Simulation summary

Q: What does DFT-PBEsol give for the C54 TiSi$_{2}$ (113) twin boundary with S substituting for Ti (1.4 solute atoms per nm², with a the shortest axis and c the longest) (remark: not checked against measurements)?
A: The segregation energy relative to the equivalent site in bulk TiSi$_{2}$ (negative if bound), most stable site is -2.24 eV.